DFT results

r2SCAN+SOC run on trigonal SrCu2GeSb2 (P-3m1), +1% equibiaxial strain in (0001) finished: N(E) within ~0.2 eV of E_F = 0.111 states/eV per atom, strain energy = 1.574 meV per atom, mean in-plane stress σ_∥ (positive = tensile) = 1.062 GPa